According to DLPNO-CCSD(T)/CBS//B3LYP-D4 plus ωB97M-V/SMD solvation, the reaction of Si(OH)3-OH with HF in water that breaks the Si-O bond (microsolvated by 4 extra waters, 1 mol/L etchant, associative route) (remark: this method missed its lab check; in ωB97M-V/SMD it lies below a neighboring minimum, so is no barrier from that side) has a ΔG‡(TS2, H transfer) measured from the separated reactants at 25 °C of 31.3 kJ mol⁻¹.
According to LC-ωPBE-D3(BJ)/SMD//B3LYP-D4, the aqueous cleavage of the Ge-Ge bond of Ge(OGeH3)2(GeH3)-GeH3 (a cluster model of germanium under its native oxide) by HF (microsolvated by 3 extra waters, 1 mol/L etchant, associative route) (remark: this method missed its lab check; no saddle was found, so a constrained structure stands in for it) has a Gibbs free energy ΔG at 25 °C of the second transition state, in which the Ge–Ge bond breaks, referenced to infinitely separated reactants of 143.7 kJ mol⁻¹.